DFT results

With DFT-r2SCAN, we obtain for B hopping along the coincidence-site interface of Rh(111) with Si-terminated cubic 3C-SiC(111) (4:3 supercell match, relative rotation 30°, with the strain (0.7% and 0.7%) applied to SiC) (remark: this method missed its lab check; an idealized interface) an interstitial B migration energy along [-101] of 1.59 eV and an interstitial B migration energy along [1-21] of 1.59 eV.